Calculated properties

Si(111) with a single hydrogen atom chemisorbed on each first-layer silicon atom, etch step (*Si)SiH3 + HF(g) + H2O(g) → *SiH + H2O(g) + SiH3F(g) (HF breaking the last Si-Si back bond, with H2O as the proton's relay), 1.15 nm² surface cell by HSE06-D3(BJ)//r2SCAN+rVV10 (remark: not checked against measurements) -> co-adsorption energy of both molecules before reaction (negative if bound) -0.66 eV, reaction energy (from the separated reactants to the separated products) -0.69 eV, reaction energy (from the separated reactants to the adsorbed products, before desorption) -1.15 eV, desorption energy of both gaseous products 0.46 eV
amorphous InGaZnO₄ surface with an OH density of 6.9 nm⁻², etch step *Ga + *OH + HCl(g) + H2O(g) → *Ga-Cl + H2O(g) + H2O(g) (HCl turning OH into H2O, with H2O as the proton's relay, with its Cl going to Ga), 1.16 nm² surface cell by RPBE//r2SCAN+rVV10 (remark: not checked against measurements; one patch of a glass that a learned potential made; the surface is metastable, as it has a lower form) -> co-adsorption energy of both molecules before reaction (negative if bound) -0.29 eV, reaction energy (from the separated reactants to the separated products) -0.82 eV, reaction energy (from the separated reactants to the separated products, at the best site found) -0.73 eV, reaction energy (from the separated reactants to the adsorbed products, before desorption) -0.77 eV, desorption energy of both gaseous products -0.05 eV
α-cristobalite SiO2(101) with 4.9 single silanols per nm², reaction O-H* + SiMe3Cl + H2O → O-SiMe3* + HCl + H2O (first ligand exchange), 1.63 nm² cell by ωB97M-V//r2SCAN+rVV10 with a CCSD(T) cluster correction (remark: not checked against measurements) -> co-adsorption energy of both molecules before reaction (negative if bound) -1.25 eV, reaction energy (from the separated reactants to the separated products) -0.33 eV, reaction energy (from the separated reactants to the adsorbed products, before desorption) -1.10 eV, desorption energy of both gaseous products 0.77 eV
dimer-reconstructed (100) face of Si₀.₅Ge₀.₅ with OH bound to each dimer's silicon atom and H to its germanium partner, alternating sides along the row, etch step (*Ge)(*GeH)(*Si)Si(OH) + HF(g) + H2O(g) → (*Ge)(*GeH)SiF(OH) + *SiH + H2O(g) (HF breaking the Si-Si back bond, with H2O as the proton's relay), reacting Si initially bonded to O (1.66 Å), Si (2.36 Å), Ge (2.40 Å) and Ge (2.47 Å), breaking the 2.36 Å bond, cell area 1.22 nm² by HSE06-D3(BJ)//r2SCAN+rVV10 (remark: not checked against measurements; one random arrangement of the alloy) -> co-adsorption energy of both molecules before reaction (negative if bound) -1.22 eV
β-Si₃N₄(0001) surface with 6.0 NH₂/nm² and 6.0 NH/nm², reaction N-Hf(NEtMe)3* + NH3 + NH3 → N-Hf(NH2)(NEtMe)2* + HNEtMe + NH3 (co-reactant's ligand exchange; following N-H* + Hf(NEtMe)4 → N-Hf(NEtMe)3* + HNEtMe; the grafted Hf is bonded to one NH and one NH2 of the surface), 1.50 nm² surface cell by r2SCAN+rVV10 (remark: not checked against measurements) -> co-adsorption energy of both molecules before reaction (negative if bound) -0.93 eV, reaction energy (from the separated reactants to the separated products) 0.31 eV, reaction energy (from the separated reactants to the separated products, at the best site found) -0.13 eV, reaction energy (from the separated reactants to the adsorbed products, before desorption) -0.49 eV, desorption energy of both gaseous products 0.80 eV
H-Ge(100) surface (2×1, 1 H on each dimer atom), etch step (*Ge)2(*GeH)GeH + HF(g) + NH3(g) → (*Ge)2(*GeH)GeF + H2(g) + NH3(g) (HF replacing H, with NH3 as the proton's relay), 1.28 nm² surface cell by rev-vdW-DF2//r2SCAN+rVV10 (remark: not checked against measurements) -> co-adsorption energy of both molecules before reaction (negative if bound) -0.95 eV, reaction energy (from the separated reactants to the separated products) -0.40 eV, reaction energy (from the separated reactants to the adsorbed products, before desorption) -0.85 eV, desorption energy of both gaseous products 0.46 eV
aminated m-HfO₂(001) (3.8 bridging NH₂/nm², 3.8 bridging OH/nm²), etch step *Hf + *OH + HCl(g) + H2O(g) → *Hf-Cl + H2O(g) + H2O(g) (HCl turning OH into H2O, with H2O as the proton's relay), 1.06 nm² surface cell by RPBE//r2SCAN+rVV10 (remark: not checked against measurements; the surface is metastable, as it has a lower form) -> co-adsorption energy of both molecules before reaction (negative if bound) 0.04 eV, reaction energy (from the separated reactants to the separated products, at the best site found) 0.76 eV
fluorinated α-Al2O3(0001), with 15.3 bridging F per nm², etch step *AlF3 + *O + HF(g) + HF(g) → *AlF3-F + *O-H + HF(g) (HF splitting its H-F bond over AlF3 and O, with a second HF as the proton's relay), 1.37 nm² cell by ωB97M-V//r2SCAN+rVV10 (remark: not checked against measurements) -> co-adsorption energy of both molecules before reaction (negative if bound) -0.50 eV